Task: estimate the DFT-r2SCAN result for K3Ag2MgF9 in P4/mmm, #123.
Answer: reflectance (λ = 450 nm) 1 %, reflectance (λ = 550 nm) 57 %, reflectance (λ = 633 nm) 63 % and reflectance (λ = 650 nm) 62 %